Simulation summary

- thermal ALD of Cu on Cu(111) from Cu(hfac)2, then H2O, doses: 10 Pa for 2 s then 100 Pa for 10 s, with 5 s purges, hfac: hexafluoroacetylacetonate: a mean-field microkinetic model on rev-vdW-DF2 (worse than guessing on published processes) (remark: this model missed its lab check; the precursor already loosens a ligand as it lands; the model has no sink for the precursor's carbon, so any that stays limits growth; saturation is unsure, as dense layers rebuild the surface; no growth of Cu, with solid C favoured; that may be false, as this functional puts deposition too far uphill) net areal density of Cu atoms added per cycle at 100 °C 0.00 atoms/nm², net areal density of Cu atoms added per cycle at 200 °C 0.00 atoms/nm², net areal density of Cu atoms added per cycle at 300 °C 0.00 atoms/nm²